First-principles data

formula, symmetry, system, theory, surface energy γ [J/m2]
Zr2Cu2Si3, P4/nmm, (111) surface, r²SCAN, 1.92